DFT results

| Formula | Symmetry | Case | Theory | Remark | Result |
|---|---|---|---|---|---|
| Ti3Ga | Pmmn | - | r2SCAN meta-GGA | - | lattice parameter a 4.626 Å; unit cell dimension b 5.476 Å; cell length c 5.125 Å; mass per unit volume 5.457 g cm⁻³; average nearest-neighbor distance ⟨dNN⟩ 2.723 Å; shortest interatomic distance 2.704 Å |
| C5Ta4Zr | I4/mmm, no. 139 | (110)-oriented surface, 9.0 Å thick | r2SCAN meta-GGA | - | DOS near EF (about ±0.2 eV) 0.250 states/eV per atom |
| Cr8V | I4/mmm, no. 139 | (110)-oriented surface, 12.0 Å thick | DFT (PBEsol) | - | DOS near EF (about ±0.2 eV) 0.782 states/eV per atom |
| FO4PW | C2/c, no. 15 | - | DFT (PBEsol) | doubtful: the cells may be in different spin or electronic states, so their differences needn't come from the stated change | cell volume per atom 13.3 Å³ per atom |
| CdLu | - | film with its surfaces parallel to the (110) planes, thickness: approx. 13 Å | r2SCAN meta-GGA | - | calculated Eg 0.00 eV |
| B4CO4 | - | film with its surfaces parallel to the (110) planes, slab thickness of about 12 Å, indexed in the ordered cell, O atoms nearest the surface replaced with S | DFT (PBEsol) | - | calculated Eg 1.90 eV |
| In3S4 | P-1 | Se substituting for S (5-fold site), 1 in 20 | r2SCAN meta-GGA | - | ΔE_sub 0.15 eV |
| IrCo2Ga | F-43m | (110) surface, 8.2 Å film | HSE12s | - | workfunction 4.70 eV |
| Au5Co | - | film with its surfaces parallel to the (101) planes, ≈11-Å-thick layer, film plane {331} in the underlying cubic frame, outermost Au exchanged for Ag | HSE06 hybrid DFT | - | workfunction 4.24 eV |
| AgSr2 | I4/mcm, no. 140 | (101)-oriented surface, 15.8 Å thick | DFT (PBEsol) | - | workfunction 2.60 eV |
| Ca2InPd | P4/mmm, no. 123 | (110)-oriented surface, 7.4 Å thick | PET-OMat-S (machine-learned potential) | - | surface energy per unit area 0.65 J/m^2 |
| Mg4Pt3 | R-3m | Au substituting for Pt (14-fold site), 1 in 12 | DFT (PBEsol) | - | DOS near EF (about ±0.4 eV) 0.324 states/eV per atom |